1. CsScMgF6 (P312): SevenNet-0 (machine-learned potential) bulk modulus 28 GPa